- CaPd2Au in P4/mmm: r2SCAN unscreened plasma energy of free electrons 5.24 eV, least unscreened plasma energy over polarisations 5.04 eV, lowest plasmon 7.20 eV, interband onset 0.56 eV, sunlight absorbed by an opaque piece 47 %, daylight through a 10 nm film 27 %
- CuFSSr in P4/nmm: r2SCAN shifted to the HSE06 gap refractive index at 589 nm (across c) 2.36, refractive index at 589 nm (along c) 2.20
- thorium plutonium phosphide (ThPuP₂) in R3̄m: r2SCAN interband ε2 (0.5 eV) 13, interband ε2 (0.75 eV) 46, interband ε2 (1 eV) 40, interband ε2 (1.25 eV) 19, interband ε2 (1.5 eV) 12, interband ε2 (2 eV) 6.6
- CsNa₂Cl₃·2H₂O in C2/c: r2SCAN + SOC valence spin splitting 0.00 meV, valence spin splitting coefficient α 0.00 eV Å, conduction spin splitting 0.00 meV, conduction spin splitting coefficient α 0.00 eV Å
- Ti₂MoNi intermetallic in Fm3̄m: r2SCAN states at the Fermi level per eV per atom of its element (Ti 3d) 0.41, states at the Fermi level per eV per atom of its element (Mo 4d) 0.23, states at the Fermi level per eV per atom of its element (Ni 3d) 0.56
- C₂₁H₁₄ClFO₂ in P1̄: r2SCAN+rVV10 volume 10 Å³ per atom
- hafnium molybdenum antimonide (Hf₂MoSb) in P4/mmm: r2SCAN quadrupole coupling size (Mo) 6.56 MHz, highest NQR line (Mo) 1.97 MHz, field gradient Vzz (Sb) 11.6 ×10²¹ V/m², field gradient's asymmetry (Sb) 0.00, quadrupole coupling size (Sb) 152 MHz, highest NQR line (Sb) 45.7 MHz
- copper zinc selenide (CuZnSe₂) in P3m1: r2SCAN field gradient Vzz (Cu) -3.65 ×10²¹ V/m², field gradient's asymmetry (Cu) 0.00, quadrupole coupling size (Cu) 19.4 MHz, highest NQR line (Cu) 9.70 MHz, field gradient Vzz (Zn) 0.20 ×10²¹ V/m², field gradient's asymmetry (Zn) 0.00